Calculated properties

crystal  space group  case  method  remark  longitudinal force constant ΦL(N–Zn) for the 3 Zn atoms nearest to N [eV/Å²]  k_stretch(N–Zn) for the 4th nearest Zn [eV/Å²]
wurtzite ZnO  P63mc  N on O's site, neutral, 1 unpaired electron  PBEsol  sensitive to a small gap between the defect's levels  7.7  6.7